Simulation summary

InS (space group C2/m), +3% biaxial strain in the (010) plane | CHGNet 0.3.0+D3(BJ) (machine-learned potential) (remark: doubtful: it relaxed to a cell whose proportions differ from the given one's by over 8%) | lowest Γ-point phonon frequency excluding acoustic modes (imaginary reported as negative) 19.23 cm^-1
AuCu₃Sb₄ (space group P2/m) | PET-OMAD-S (machine-learned potential) | lowest Γ-point phonon frequency excluding acoustic modes (imaginary reported as negative) 42.05 cm^-1
ordered Sc₀.₅Al₀.₅N (space group P4/mmm), -0.8% biaxial strain in the (110) plane | DFT-LDA | lowest Γ-point phonon frequency excluding acoustic modes (imaginary reported as negative) 193.3 cm^-1
S₃W (space group Pm-3m), +2.4% biaxial strain in the (111) plane, other dimensions held | DFT (PBEsol) (remark: doubtful) | lowest Γ-point phonon frequency excluding acoustic modes (imaginary reported as negative) -40.04 cm^-1
ordered CdSe₀.₅Te₀.₅ (space group P-4m2), -1.6% biaxial strain in the (001) plane | PBE+SOC | lowest Γ-point phonon frequency excluding acoustic modes (imaginary reported as negative) 33.19 cm^-1
hcp Cd (space group P6₃/mmc) | AM05 | lowest Γ-point phonon frequency excluding acoustic modes (imaginary reported as negative) 56.94 cm^-1
RuSeTe (space group Pmn2₁) | DFT (PBEsol) | lowest Γ-point phonon frequency excluding acoustic modes (imaginary reported as negative) 109.5 cm^-1
InTe, isolated sheet | r2SCAN+D4+SOC | lowest Γ-point phonon frequency excluding acoustic modes (imaginary reported as negative) 32.50 cm^-1
BInNP (space group R3m) | SevenNet-l3i5+D3(BJ) (machine-learned potential) | lowest Γ-point phonon frequency excluding acoustic modes (imaginary reported as negative) 132.2 cm^-1
anatase O₂Ti (space group I4₁/amd), +2% biaxial strain in the (001) plane | GFN1-xTB (tight binding) | lowest Γ-point phonon frequency excluding acoustic modes (imaginary reported as negative) -98.09 cm^-1
ordered Ta₀.₅Nb₀.₅Si₂ (space group P2) | MACE-MPA-0 (machine-learned potential) | lowest Γ-point phonon frequency excluding acoustic modes (imaginary reported as negative) 123.4 cm^-1
Br₃OPa (space group C2/m), +1.2% shear strain between [100] and [010] | rVV10 | lowest Γ-point phonon frequency excluding acoustic modes (imaginary reported as negative) 27.34 cm^-1